r²SCAN+rVV10 gives SrGe3 (strontium germanide) (space group I4/mmm) a magnetization M of 0.00 μB per atom.
r²SCAN gives the (010) surface of CsC2N3 (space group Pbcm) an ionisation energy of 6.18 eV.